{"formula": "product complex (PC) for the ligand exchange MoCl4(g) + Al(CH3)3(g) → Mo(CH3)Cl3(g) + Al(CH3)2Cl(g)", "case": "triplet spin state", "xc": "ωB97X-D3(BJ)", "entropy with respect to the infinitely separated reactants (298 K, 1 bar) [J/(mol K)]": -167.4, "chlorine–aluminum interatomic distance for the additional bond joining the reactants [Å]": 2.34, "bond order (Mayer) of the additional Cl···Al bonding interaction between the reactants": 0.51, "Hirshfeld charge of the first reactant fragment [e]": -0.01, "net spin population on the first reactant fragment": 1.96}
{"formula": "reactant complex of the gas-phase reaction Ru(chd)(CO)2 + Si(OH)3(Si(OH)3) → Ru(Si(OH)3)2(chd)(CO)2", "case": "singlet; second reactant: a molecular model of an oxygen vacancy, which is an Si-Si bond; surface modeled: silica; chd: 1,3-cyclohexadiene", "xc": "ωB97X-D3(BJ)", "entropy with respect to the infinitely separated reactants (298 K, 1 bar) [J/(mol K)]": -204.8, "ruthenium–oxygen interatomic distance for the additional bond joining the reactants [Å]": 2.30, "bond order (Mayer) of the additional Ru···O bonding interaction between the reactants": 0.21, "Hirshfeld charge of the first reactant fragment [e]": -0.07}
{"formula": "prereaction complex for the ligand exchange InF3(g) + SiH2Cl2(g) → InClF2(g) + SiH2ClF(g)", "case": "multiplicity = 1", "xc": "ωB97X-D3(BJ)", "entropy with respect to the infinitely separated reactants (298 K, 1 bar) [J/(mol K)]": -147.9, "Hirshfeld charge of the first reactant fragment [e]": -0.16}
{"formula": "reactant complex for the gas-phase reaction of Si(CH3)3(OCH3) with Si(OH)(NH2)3 to give Si(CH3)3(OSi(NH2)3) and CH3OH", "case": "singlet; second reactant: a molecular model of a silanol on nitride; surface modeled: silicon nitride", "xc": "ωB97X-D3(BJ)", "entropy with respect to the infinitely separated reactants (298 K, 1 bar) [J/(mol K)]": -171.5, "Hirshfeld charge of the first reactant fragment [e]": 0.07}
{"formula": "the reactant complex of the gas-phase protolysis IrF6 + CH3OH → Ir(CH3O)F5 + HF", "case": "quartet", "xc": "ωB97X-D3(BJ)", "entropy with respect to the infinitely separated reactants (298 K, 1 bar) [J/(mol K)]": -118.7, "Hirshfeld charge of the first reactant fragment [e]": -0.45, "net spin population on the first reactant fragment": 2.00}
{"formula": "pre-reaction complex of the gas-phase protolysis WF6 + (CH3)3CNH2 → W((CH3)3CNH)F5 + HF", "case": "multiplicity = 1", "xc": "ωB97X-D3(BJ)", "entropy with respect to the infinitely separated reactants (298 K, 1 bar) [J/(mol K)]": -171.7, "Hirshfeld charge of the first reactant fragment [e]": -0.28}
{"formula": "prereaction complex for the ligand exchange NbBr5(g) + SiH3N(CH3)2(g) → Nb(N(CH3)2)Br4(g) + SiH3Br(g)", "case": "multiplicity = 1", "xc": "ωB97X-D3(BJ)", "entropy with respect to the infinitely separated reactants (298 K, 1 bar) [J/(mol K)]": -199.9, "Hirshfeld charge of the first reactant fragment [e]": -0.09}
{"formula": "product complex of the gas-phase ligand exchange MoO2Br2 + Al(N(CH3)2)3 → MoO2(N(CH3)2)Br + Al(N(CH3)2)2Br", "case": "multiplicity = 1", "xc": "ωB97X-D3(BJ)", "entropy with respect to the infinitely separated reactants (298 K, 1 bar) [J/(mol K)]": -198.9, "molybdenum–nitrogen interatomic distance for the additional bond joining the reactants [Å]": 2.21, "bond order (Mayer) of the additional Mo···N bonding interaction between the reactants": 0.59, "oxygen–aluminum interatomic distance for the additional bond joining the reactants [Å]": 1.80, "bond order (Mayer) of the additional O···Al bonding interaction between the reactants": 0.78, "Hirshfeld charge of the first reactant fragment [e]": -0.22}